| Formula | Symmetry | System | Theory | Result | experiment |
|---|---|---|---|---|---|
| MgFe2SiO6 | P-1 | - | PBE | net spin moment 0.0 μ_B/atom | - |
| VMo(BO3)2 | R-3 | - | r²SCAN+U | maximum local magnetic moment 1.84 μ_B; net magnetization 0.61 T; energy by which FM order is favored over the best competing order 3 meV per magnetic atom | - |
| Tb₂PdAl₃ | R3̄m, rhombohedral | - | PBE | average volume per atom 20 Å3/atom | - |
| Ac₂TiO₂N₂ | I4/mmm, tetragonal | - | r²SCANh | theoretical direct gap Eg^dir 1.58 eV; calculated density 8.93 g cm⁻³; decomposition energy ΔEd (compound minus competing phases) 77 meV atom⁻¹ | - |
| Ni₃V₂O₈ (nickel orthovanadate) | P2₁/c, monoclinic | - | r2SCAN | formation energy per atom -1.9 eV atom⁻¹ | - |
| Li7Si2 | P-3m1 | - | HSE06 | calculated density 1.33 g cm⁻³ | Li7Si2 (Pbam): density 1.292 g/cm³ |
| Zr₂ON₂ | Fddd, orthorhombic | - | r2SCAN | calculated density 5.36 g cm⁻³; atomisation energy per atom 6.98 eV atom⁻¹ | - |
| PaOs₂B₂ | Fddd, orthorhombic | - | PBEsol | formation energy per atom -0.4 eV atom⁻¹ | - |
| BaZn₂Si₂ | I4/mmm, tetragonal | - | r2SCAN | theoretical band gap Eg 0.0 eV | - |
| Sr3Pd4Pt2Zn6 | I4/mmm | - | r²SCAN+rVV10 | shear modulus 27 GPa; tensile modulus 74 GPa | - |
| TlCdICl₂ | Imma, orthorhombic | - | r²SCAN+rVV10 | formation energy per atom -1.1 eV atom⁻¹ | - |
| KBa3GeCl3 | Pm-3m | - | HSEsol | calculated density 3.87 g cm⁻³; decomposition energy ΔEd (compound minus competing phases) 26 meV atom⁻¹ | - |
| Ba₂CrTcO₆ | Fm3̄m, cubic | - | r²SCAN+U | maximum local magnetic moment 2.34 μ_B; net magnetization 0.09 T; absolute spin polarisation at the Fermi level 100 %; energy by which FM order is favored over the best competing order -196 meV per magnetic atom | - |
| Pu₅Ru₃ | I4/mcm, tetragonal | - | PBE | maximum local magnetic moment 4.77 μ_B; net magnetization 1.72 T; absolute spin polarisation at the Fermi level 80 %; energy by which FM order is favored over the best competing order 35 meV per magnetic atom | - |
| Pb(OH)I | Pnma | - | PBE | net spin moment 0.0 μ_B/atom | - |
| NbVCo4Zn2 | P4/mmm | - | r2SCAN | theoretical band gap Eg 0.0 eV | - |
| TiV₂Mo | F4̄3m, cubic | - | PBE | formation energy per atom 0.0 eV atom⁻¹ | - |
| Mn2SnSe4 | Cmmm | - | r2SCAN | average volume per atom 23 Å3/atom | - |
| Co₃Fe₂TiO₈ | R3̄m, rhombohedral | - | r²SCAN+U | maximum local magnetic moment 3.73 μ_B; net magnetization 0.08 T; energy by which FM order is favored over the best competing order -126 meV per magnetic atom | - |
| perovskite KNiF3 | Pm-3m | transition: Néel | r²SCAN+U linear response, Monte Carlo | Néel point calculated by the linear-response method 198 K | Néel temperature 246 K (perovskite, single crystal) |
| Li2CdSiSe4 | I-4 | - | HSEsol | average volume per atom 24 Å3/atom | - |
| Th4U3Ru3 | P63mc | - | the learned potential PET-OMATPES, at its own relaxed structure and not DFT's | equilibrium volume predicted by a machine-learned interatomic potential 25.07 Å3/atom; E_f (MLIP energies, MLIP-relaxed geometries) -0.244 eV atom⁻¹; ML-potential decomposition energy (negative if stable, all structures relaxed with the same potential) 117 meV atom⁻¹ | - |
| ordered MoSe₀.₅S₁.₅ | P2₁/m, monoclinic | - | r²SCAN+rVV10 | calculated density 5.41 g cm⁻³; decomposition energy ΔEd (compound minus competing phases) 3 meV atom⁻¹; atomisation energy per atom 4.92 eV atom⁻¹ | - |
| KPN₂ | I4̄2d, tetragonal | - | AFQMC on cohesion (with the RPA's size correction) | AFQMC cohesive energy 4.18 eV atom⁻¹; correlation share of E_coh 52 % | - |